{"compound": "ordered Al0.625In0.125Ga0.25Te0.5Se0.5", "space_group": "No. 6", "method": "r2SCAN+D3(BJ)", "formation energy per atom [eV per atom]": -0.55}
{"compound": "Mg2GeO4", "space_group": "No. 74", "system": "Ga_{Ge} center, on 1 of 4 sublattice sites", "method": "LDA+U", "total spin moment ms of the cell [μ_B]": 0.959, "largest local magnetic moment (spin contribution) [μ_B]": 0.159}
{"compound": "AlAu2Zr", "space_group": "No. 225", "system": "Ti_{Zr} center, on 1 of 8 sublattice sites", "method": "GGA-PBEsol", "substitution energy [eV]": 0.39}
{"compound": "Bi2SO6", "space_group": "C2/c", "system": "H substituting for O (site 1 of 3), 2.78% H", "method": "r2SCAN+D4", "total spin moment ms of the cell [μ_B]": 1, "largest local magnetic moment (spin contribution) [μ_B]": 0.187}
{"compound": "Cu3Au-type Ir3Ti", "system": "(311) facet, 3.5 Å thick", "method": "GGA-PBEsol", "surface energy [J/m2]": 3.36}
{"compound": "ordered ReS0.5Se1.5", "space_group": "No. 2", "system": "two-dimensional crystal, 1L nanosheet", "method": "PET-MAD-S 1.6+D3(BJ) (machine-learned potential)", "formation energy per atom [eV per atom]": -0.47}
{"compound": "AgAu3La2", "space_group": "No. 69", "system": "Cd_{Au} center (site 1 of 2), on 1 of 18 sublattice sites", "method": "GGA-PBEsol", "remark": "doubtful", "substitution energy [eV]": 0.34}
{"compound": "Co4Mn", "space_group": "No. 87", "system": "(110) facet, 11.6 Å thick", "method": "LDA", "remark": "doubtful: it includes the strain energy of another functional's geometry", "surface energy [J/m2]": 3.12}
{"compound": "GaNiCoTi", "space_group": "No. 216", "system": "(110) facet, 8.2 Å thick", "method": "GGA-PBEsol", "surface energy [J/m2]": 1.99}
{"compound": "ZnLi2Si", "space_group": "No. 164", "system": "Al_{Zn} center, on 1 of 18 sublattice sites", "method": "r²SCAN", "cell length a [Å]": 4.190, "c-axis length [Å]": 8.228, "average distance from the impurity site to the 3 nearest atoms [Å]": 2.439, "volume change per atom [%]": 0.208}
{"compound": "InAg2Mg8", "space_group": "No. 44", "system": "Ga_{In} center, on 1 of 4 sublattice sites", "method": "HSE06", "substitution energy [eV]": -0.16}
{"compound": "VMo", "system": "(001) film, about 12 Å thick ({100} on the underlying cubic axes)", "method": "LDA", "average DOS within approximately ±0.2 eV of the Fermi level [states/eV per atom]": 1.349}
{"compound": "Y5Te", "space_group": "No. 123", "method": "r²SCAN", "average DOS within approximately ±0.2 eV of the Fermi level [states/eV per atom]": 1.479}
{"compound": "Sc10As3Se3", "space_group": "No. 189", "system": "As_{Sc}[0] center (5-fold site), supercell of 32 atoms", "method": "GGA-PBEsol", "average DOS within approximately ±0.4 eV of the Fermi level [states/eV per atom]": 0.743}
{"compound": "PtZr2Mg", "system": "slab model of the (110) surface, ca. 12 Å thick", "method": "GGA-PBEsol", "cell length a [Å]": 4.685, "unit-cell edge length b [Å]": 7.161, "mean nearest-neighbour distance [Å]": 2.807, "vertical distance between the top and bottom atoms [Å]": 9.591}
{"compound": "Pa3P4", "space_group": "No. 220", "system": "V_{Pa}[0] center, supercell of 28 atoms", "method": "r²SCAN", "mean outward NN displacement Δr around the defect [Å]": 0.075, "largest displacement magnitude among host-lattice atoms [Å]": 0.149}
{"compound": "bcc Fe", "space_group": "No. 229", "system": "Pd_{Fe} center, 12.5% Pd doping", "method": "HSE06", "average DOS within approximately ±0.4 eV of the Fermi level [states/eV per atom]": 0.472, "spin polarisation in the vicinity of the Fermi level [%]": -51.14, "total spin moment ms of the cell [μ_B]": 21.09, "largest local magnetic moment (spin contribution) [μ_B]": 3.198}
{"compound": "ordered LaRuGe0.5Si0.5", "space_group": "No. 99", "method": "HSE06", "average DOS within approximately ±0.4 eV of the Fermi level [states/eV per atom]": 0.562}
{"compound": "InRh2P", "space_group": "No. 59", "system": "(100) facet, 3.5 Å thick", "method": "GGA-PBEsol", "remark": "doubtful", "average DOS within approximately ±0.2 eV of the Fermi level [states/eV per atom]": 0.397}
{"compound": "Hf2Si", "space_group": "I4/mcm", "system": "Mg substituting for Si, 1 in 8", "method": "r2SCAN+D3(BJ)-ATM", "average DOS within approximately ±0.4 eV of the Fermi level [states/eV per atom]": 0.511}
{"compound": "ReLi5N4", "space_group": "No. 59", "system": "(010) facet, 10.0 Å thick", "method": "HSE06", "calculated band gap [eV]": 3.34}
{"compound": "InAu2SnBi", "space_group": "C2/m", "method": "GGA-PBEsol", "formation energy per atom [eV per atom]": -0.12}
{"compound": "DyCd", "space_group": "Pm-3m", "system": "(110) surface, 13.1 Å film", "method": "MACE-MPA-0 (machine-learned potential)", "surface energy [J/m2]": 0.81}
{"compound": "In7Te10", "space_group": "R32", "method": "DD-r2SCANH", "calculated largest energy gap near the Fermi level [eV]": 1.979, "calculated energy gap between occupied and unoccupied states [eV]": 1.979}